DFT results

monoclinic C$_{16}$H$_{6}$N$_{4}$O$_{4}$ in P2$_{1}$, at 6 GPa
functional: PET-OMAD-S+D3(BJ) (machine-learned potential)
remark: without LO-TO splitting
maximum zone-center phonon frequency (no LO-TO splitting): 3253 cm-1

trigonal Sn$_{3}$Zn$_{3}$Se$_{5}$Te in P3m1
functional: DFT-PBEsol
crystallographic density D$_{x}$: 5.076 g/cm^3
mean nearest-neighbour distance: 2.589 Å
lattice constant a: 4.067 Å
c: 24.54 Å
average nearest-neighbor distance at the 4-coordinate Sn site: 2.916 Å

rhombohedral Ti$_{4}$WC$_{4}$N in R-3m
functional: SevenNet-0 (machine-learned potential)
lowest ω$_{opt}$(Γ) (< 0 if imaginary): 56.72 cm-1

triclinic C$_{10}$H$_{22}$MgN$_{4}$O$_{16}$P$_{4}$ in P-1, at 4 GPa
functional: r2SCAN+D3(BJ)
hole effective mass m$_{h}$* harmonically averaged over directions: 3.378 m₀

GaAl2P3 in Cc, +2% uniaxial strain along [100]
functional: DFT (LDA)
strain energy: 3.186 meV atom⁻¹
uniaxial stress (+ tensile, − compressive): 2.604 GPa

rhombohedral VTi$_{5}$Al$_{2}$ in R-3m
functional: MACE-MPA-0 (machine-learned potential)
remark: without LO-TO splitting
maximum zone-center phonon frequency (no LO-TO splitting): 318 cm-1

monoclinic Cs$_{4}$TiO$_{4}$ in C2/m
functional: DFT-HSE06
computed E$_{gap}$: 2.18 eV

rhombohedral CaSn$_{2}$ in R-3m
functional: WC
V/N: 30.9 Å3/atom

tetragonal Ti$_{4}$CrN$_{4}$ in I4/m, (001) biaxial strain, ε = +3.6%
functional: mBEEF
net spin moment: 0.28 μB/atom

monoclinic Ca$_{2}$GeSe$_{4}$ in P2$_{1}$/m
functional: DFT-PBEsol
V/N: 25.2 Å3/atom

orthorhombic ScTaC$_{2}$ in Pmmn
functional: DFT-PBEsol
V/N: 11.5 Å3/atom

tetragonal Ti$_{2}$Cu$_{3}$ in P4/nmm
functional: DFT-HSE06
density of electronic states g(E) within roughly 0.2 eV on either side of the Fermi level: 0.291 states/eV per atom
spin polarisation of the electronic states near the Fermi level: -1.45 %
largest atomic spin magnetic moment: 0.474 μ_B